Crystal, Space group, Functional, Result
NbH2, P63mc, r²SCAN, magnetization M 0.0 μB per atom
Cl4 I1 Li1, P-1, HSE, computed min. direct gap 3.27 eV
Ca2 H12 Na2 Rh3, Fmmm, "phonons alone in PBEsol, at 300 K", 300 K mean free path of conduction electrons 66.5 nm
As2 Ba1 Mn2, I4/mmm, r2SCAN+rVV10, density 5.75 g/cc; decomposition energy ΔEd (compound minus competing phases) -183 meV per atom; atomisation energy per atom 4.05 eV per atom